{"compound": "Sc2NbRu3", "space_group": "No. 65", "method": "r2SCAN meta-GGA", "average net Bader charge per Sc atom [e]": 1.52, "average net Bader charge per Nb atom [e]": 1.19, "average net Bader charge per Ru atom [e]": -1.41}
{"compound": "Sr2MnTaO6", "space_group": "No. 12", "method": "r2SCAN+U", "average net Bader charge per Sr atom [e]": 1.63, "average net Bader charge per Mn atom [e]": 1.87, "average net Bader charge per Ta atom [e]": 2.97, "average net Bader charge per O atom [e]": -1.35}
{"compound": "NaTl2NpCl6", "space_group": "C2/m", "method": "r2SCAN+U", "average net Bader charge per Na atom [e]": 0.89, "average net Bader charge per Tl atom [e]": 0.79, "average net Bader charge per Np atom [e]": 2.10, "average net Bader charge per Cl atom [e]": -0.76}
{"compound": "Rb6Mn2CrCl12", "space_group": "No. 139", "method": "r2SCAN+U+rVV10", "average net Bader charge per Rb atom [e]": 0.87, "average net Bader charge per Mn atom [e]": 1.46, "average net Bader charge per Cr atom [e]": 1.38, "average net Bader charge per Cl atom [e]": -0.79}
{"compound": "ZnAuF6", "space_group": "No. 148", "method": "r2SCAN meta-GGA", "average net Bader charge per Zn atom [e]": 1.58, "average net Bader charge per Au atom [e]": 1.93, "average net Bader charge per F atom [e]": -0.59}
{"compound": "LiYPt2Ge2", "space_group": "P-3m1", "method": "r2SCAN meta-GGA", "average net Bader charge per Li atom [e]": 0.86, "average net Bader charge per Y atom [e]": 1.86, "average net Bader charge per Pt atom [e]": -1.44, "average net Bader charge per Ge atom [e]": 0.08}
{"compound": "Ba3PdAs2", "space_group": "No. 62", "method": "r2SCAN+rVV10", "average net Bader charge per Ba atom [e]": 1.22, "average net Bader charge per Pd atom [e]": -0.64, "average net Bader charge per As atom [e]": -1.51}
{"compound": "Ba4SbI3", "space_group": "No. 13", "method": "r2SCAN+rVV10", "average net Bader charge per Ba atom [e]": 1.24, "average net Bader charge per Sb atom [e]": -1.96, "average net Bader charge per I atom [e]": -0.99}
{"compound": "C8H16CaO9P2", "space_group": "No. 15", "method": "r2SCAN+rVV10", "average net Bader charge per Ca atom [e]": 1.69, "average net Bader charge per H atom [e]": 0.34, "average net Bader charge per C atom [e]": -0.19, "average net Bader charge per P atom [e]": 3.65, "average net Bader charge per O atom [e]": -1.44}
{"compound": "FrRb2Au3P2", "space_group": "No. 166", "method": "r2SCAN+rVV10", "average net Bader charge per Fr atom [e]": 0.76, "average net Bader charge per Rb atom [e]": 0.77, "average net Bader charge per Au atom [e]": -0.37, "average net Bader charge per P atom [e]": -0.60}
{"compound": "PrAl3(BO3)4", "space_group": "C2/c", "method": "r2SCAN meta-GGA", "average net Bader charge per Pr atom [e]": 2.30, "average net Bader charge per Al atom [e]": 2.61, "average net Bader charge per B atom [e]": 2.43, "average net Bader charge per O atom [e]": -1.65}
{"compound": "KPbInCl4", "space_group": "No. 107", "method": "r2SCAN+rVV10", "average net Bader charge per K atom [e]": 0.89, "average net Bader charge per Pb atom [e]": 1.31, "average net Bader charge per In atom [e]": 0.78, "average net Bader charge per Cl atom [e]": -0.74}
{"compound": "TbRh2Ge2", "space_group": "I4/mmm", "method": "r2SCAN meta-GGA", "average net Bader charge per Tb atom [e]": 1.66, "average net Bader charge per Rh atom [e]": -0.68, "average net Bader charge per Ge atom [e]": -0.16}
{"compound": "Bi6GaNb3O18", "space_group": "No. 1", "method": "r2SCAN meta-GGA", "average net Bader charge per Bi atom [e]": 1.99, "average net Bader charge per Ga atom [e]": 2.01, "average net Bader charge per Nb atom [e]": 2.83, "average net Bader charge per O atom [e]": -1.25}
{"compound": "C6H11AlCl2O", "space_group": "No. 2", "method": "r2SCAN+rVV10", "average net Bader charge per Al atom [e]": 2.51, "average net Bader charge per H atom [e]": 0.01, "average net Bader charge per C atom [e]": 0.08, "average net Bader charge per O atom [e]": -1.48, "average net Bader charge per Cl atom [e]": -0.82}
{"compound": "Sr3Sn2As4", "space_group": "No. 15", "method": "r2SCAN+rVV10", "average net Bader charge per Sr atom [e]": 1.46, "average net Bader charge per Sn atom [e]": 0.41, "average net Bader charge per As atom [e]": -1.30}
{"compound": "CsSrNbO4", "space_group": "P21/m", "method": "r2SCAN meta-GGA", "average net Bader charge per Cs atom [e]": 0.88, "average net Bader charge per Sr atom [e]": 1.63, "average net Bader charge per Nb atom [e]": 2.60, "average net Bader charge per O atom [e]": -1.28}
{"compound": "Ba2YGaO5", "space_group": "No. 14", "method": "r2SCAN meta-GGA", "average net Bader charge per Ba atom [e]": 1.55, "average net Bader charge per Y atom [e]": 2.20, "average net Bader charge per Ga atom [e]": 1.84, "average net Bader charge per O atom [e]": -1.43}
{"compound": "ZrNiAl", "space_group": "No. 62", "method": "r2SCAN meta-GGA", "average net Bader charge per Zr atom [e]": 1.47, "average net Bader charge per Ni atom [e]": -2.63, "average net Bader charge per Al atom [e]": 1.16}
{"compound": "YZr2Zn2", "space_group": "Cmcm", "method": "r2SCAN meta-GGA", "average net Bader charge per Y atom [e]": 1.38, "average net Bader charge per Zr atom [e]": 0.53, "average net Bader charge per Zn atom [e]": -1.22}
{"compound": "IrAg2Sn8", "space_group": "P-1", "method": "r2SCAN meta-GGA", "average net Bader charge per Ir atom [e]": -1.21, "average net Bader charge per Ag atom [e]": -0.27, "average net Bader charge per Sn atom [e]": 0.22}
{"compound": "TiNbAuAl", "space_group": "No. 47", "method": "r2SCAN meta-GGA", "average net Bader charge per Ti atom [e]": 1.23, "average net Bader charge per Nb atom [e]": 0.31, "average net Bader charge per Au atom [e]": -2.13, "average net Bader charge per Al atom [e]": 0.60}
{"compound": "LaMg4Ga2", "space_group": "No. 136", "method": "r2SCAN meta-GGA", "average net Bader charge per La atom [e]": 1.37, "average net Bader charge per Mg atom [e]": 1.18, "average net Bader charge per Ga atom [e]": -3.05}
{"compound": "Ti3Pd2In2", "space_group": "No. 166", "method": "r2SCAN meta-GGA", "average net Bader charge per Ti atom [e]": 1.00, "average net Bader charge per Pd atom [e]": -1.25, "average net Bader charge per In atom [e]": -0.24}
{"compound": "Nb2V4C3P3", "space_group": "No. 15", "method": "r2SCAN meta-GGA", "average net Bader charge per Nb atom [e]": 1.60, "average net Bader charge per V atom [e]": 1.38, "average net Bader charge per C atom [e]": -1.77, "average net Bader charge per P atom [e]": -1.13}
{"compound": "Ca2Pt7", "space_group": "No. 166", "method": "r2SCAN meta-GGA", "average net Bader charge per Ca atom [e]": 1.47, "average net Bader charge per Pt atom [e]": -0.42}
{"compound": "ordered Ta0.5Nb1.5Ga", "space_group": "No. 65", "method": "r2SCAN meta-GGA", "average net Bader charge per Ta atom [e]": 0.14, "average net Bader charge per Nb atom [e]": 0.48, "average net Bader charge per Ga atom [e]": -0.79}
{"compound": "ErFe6Sn6", "space_group": "Cmcm", "method": "r2SCAN meta-GGA", "average net Bader charge per Er atom [e]": 1.45, "average net Bader charge per Fe atom [e]": 0.01, "average net Bader charge per Sn atom [e]": -0.25}
{"compound": "TbRe2", "space_group": "P63/mmc", "method": "r2SCAN meta-GGA", "average net Bader charge per Tb atom [e]": 1.47, "average net Bader charge per Re atom [e]": -0.73}
{"compound": "half-Heusler titanium nickel tin", "method": "r2SCAN meta-GGA", "average net Bader charge per Ti atom [e]": 1.40, "average net Bader charge per Ni atom [e]": -1.16, "average net Bader charge per Sn atom [e]": -0.24}
{"compound": "WOF3", "space_group": "No. 19", "method": "r2SCAN+U", "average net Bader charge per W atom [e]": 3.08, "average net Bader charge per O atom [e]": -1.08, "average net Bader charge per F atom [e]": -0.67}
{"compound": "Sc2Co3Zn", "space_group": "No. 194", "method": "r2SCAN meta-GGA", "average net Bader charge per Sc atom [e]": 1.47, "average net Bader charge per Co atom [e]": -0.78, "average net Bader charge per Zn atom [e]": -0.61}